Simulation summary

| formula | symmetry | case | theory | remark | ⁹¹Zr Fermi contact term A_iso [MHz] |
|---|---|---|---|---|---|
| ZrSiO4 | I41/amd | interstitial H next to interstitial H, charge -1, spin 1/2, about C1 symmetry, nucleus: Zr with 8 O at 2.19 to 2.33 Å and 1 H at 2.31 Å, with the most spin | HSE06 | hardly checked against measurements for such a metal; this charge is never the stable one; much of the isotropic part may be the PAW potential's error; the isotropic part is numerically unsure by about 3 MHz; the orbital term is left out, and may be large; the isotropic part lacks core polarization | 117 |